Simulation summary

- Co1 Cu8 (space group I4/mmm): HSE density of states within about 0.2 eV of the Fermi level 0.258 states/eV per atom, spin polarisation near the Fermi level -7.43 %, largest spin moment on one atom 2.001 μB
- HfV2C2 (space group R-3m): vdW-DF-cx density of states within about 0.2 eV of the Fermi level 0.436 states/eV per atom
- NbPtSi2 (space group P4/nmm), on the lattice of NbNiSi2: r²SCAN density of states within about 0.2 eV of the Fermi level 0.428 states/eV per atom
- Au1 Cu1 Mg1 Sc1 (space group F-43m): HSE density of states within about 0.2 eV of the Fermi level 0.481 states/eV per atom, mean Fermi velocity 7.031 10⁵ m/s